Computed values

HSE06 hybrid DFT run on α-Al2O3 (R-3c), Cl on O's site next to a vacancy of O, in its lowest form at each charge (remark: the pair may not be bound; the supercell may bias an open shell's anisotropy; not checked against measurements) finished: slope of the formation energy with tensile biaxial strain in the (001) plane (charge +2, Fermi level at the valence band top) = -191 meV/%, slope of the formation energy with tensile strain under uniaxial stress along [100] (charge +2, Fermi level at the valence band top, minimum over orientations) = -120 meV/%, slope of the formation energy with tensile strain under uniaxial stress along [100] (charge +2, Fermi level at the valence band top, maximum over orientations) = -29 meV/%
DD-r2SCAN run on HfO2 (#29), Ti_Hf–F_O, lowest formation energy configuration for each q (remark: the supercell may bias an open shell's anisotropy; not checked against measurements) finished: slope of the formation energy with tensile biaxial strain in the (001) plane (charge 0) = 43 meV/%, slope of the formation energy with tensile strain under uniaxial stress along [100] (charge 0) = 16 meV/%
HSE06 hybrid DFT run on InGaZnO4 (P2/m), vanadium (V, which isn't a vacancy) on Ga's site, with its cations ordered, in its lowest form at each charge (remark: the supercell may bias an open shell's anisotropy; not checked against measurements) finished: slope of the formation energy with tensile biaxial strain in the (001) plane (charge 0) = -16 meV/%, slope of the formation energy with tensile strain under uniaxial stress along [100] (charge 0) = 1 meV/%
DD-r2SCAN run on rhombohedral perovskite LaAlO3, Cu_Al defect, lowest formation energy configuration for each q (remark: rough, as the host's stress is far from linear; the supercell may bias an open shell's anisotropy; not checked against measurements) finished: slope of the formation energy with tensile biaxial strain in the (001) plane (charge 0) = -76 meV/%, slope of the formation energy with tensile strain under uniaxial stress along [100] (charge 0) = -18 meV/%
r2SCAN meta-GGA run on alpha-quartz SiO2 (P3221), B on Si's site next to C on O's site, in its lowest form at each charge (remark: the supercell may bias an open shell's anisotropy; not checked against measurements) finished: slope of the formation energy with tensile biaxial strain in the (001) plane (charge -1, Fermi level at the valence band top) = -5 meV/%, slope of the formation energy with tensile strain under uniaxial stress along [100] (charge -1, Fermi level at the valence band top, minimum over orientations) = -22 meV/%, slope of the formation energy with tensile strain under uniaxial stress along [100] (charge -1, Fermi level at the valence band top, maximum over orientations) = 19 meV/%
DD-r2SCAN run on β-Si3N4 (#176), Hg_Si defect, lowest formation energy configuration for each q (remark: the supercell may bias an open shell's anisotropy; not checked against measurements) finished: slope of the formation energy with tensile biaxial strain in the (001) plane (charge -1, Fermi level at the valence band top) = -354 meV/%, slope of the formation energy with tensile strain under uniaxial stress along [100] (charge -1, Fermi level at the valence band top, minimum over orientations) = -185 meV/%, slope of the formation energy with tensile strain under uniaxial stress along [100] (charge -1, Fermi level at the valence band top, maximum over orientations) = -19 meV/%
r2SCAN meta-GGA run on MgO, Zn_Mg defect, lowest formation energy configuration for each q (remark: the supercell may bias an open shell's anisotropy; not checked against measurements) finished: slope of the formation energy with tensile biaxial strain in the (001) plane (charge +1, Fermi level at the valence band top, minimum over orientations) = -21 meV/%, slope of the formation energy with tensile biaxial strain in the (001) plane (charge +1, Fermi level at the valence band top, maximum over orientations) = -4 meV/%, slope of the formation energy with tensile strain under uniaxial stress along [110] (charge +1, Fermi level at the valence band top, minimum over orientations) = -10 meV/%, slope of the formation energy with tensile strain under uniaxial stress along [110] (charge +1, Fermi level at the valence band top, maximum over orientations) = -2 meV/%
DD-r2SCAN run on monoclinic ZrO2 (#14), Ru_Zr defect, lowest formation energy configuration for each q (remark: the supercell may bias an open shell's anisotropy; not checked against measurements) finished: slope of the formation energy with tensile biaxial strain in the (001) plane (charge -1, Fermi level at the valence band top) = 30 meV/%, slope of the formation energy with tensile strain under uniaxial stress along [100] (charge -1, Fermi level at the valence band top) = -51 meV/%
DD-r2SCAN run on rutile GeO2 (#136), Y_Ge defect, lowest formation energy configuration for each q (remark: the supercell may bias an open shell's anisotropy; not checked against measurements) finished: slope of the formation energy with tensile biaxial strain in the (001) plane (charge +1, Fermi level at the valence band top) = -307 meV/%, slope of the formation energy with tensile strain under uniaxial stress along [100] (charge +1, Fermi level at the valence band top) = -80 meV/%
HSE06 hybrid DFT run on rutile SnO2 (P42/mnm), Mg on Sn's site, in its lowest form at each charge (remark: the supercell may bias an open shell's anisotropy; not checked against measurements) finished: slope of the formation energy with tensile biaxial strain in the (001) plane (charge -1, Fermi level at the valence band top) = -57 meV/%, slope of the formation energy with tensile strain under uniaxial stress along [100] (charge -1, Fermi level at the valence band top) = -12 meV/%
HSE06 hybrid DFT run on HfZrO4 (#7), Ti_Hf defect, chemically ordered alloy, most stable configuration at every charge state (remark: the supercell may bias an open shell's anisotropy; not checked against measurements) finished: slope of the formation energy with tensile biaxial strain in the (001) plane (charge -1, Fermi level at the valence band top) = 30 meV/%, slope of the formation energy with tensile strain under uniaxial stress along [100] (charge -1, Fermi level at the valence band top) = 32 meV/%
r2SCAN meta-GGA run on β-Ga2O3 (#12), Ni_Ga defect, lowest formation energy configuration for each q (remark: the supercell may bias an open shell's anisotropy; not checked against measurements) finished: slope of the formation energy with tensile biaxial strain in the (001) plane (charge -1, Fermi level at the valence band top) = -41 meV/%, slope of the formation energy with tensile strain under uniaxial stress along [100] (charge -1, Fermi level at the valence band top) = -12 meV/%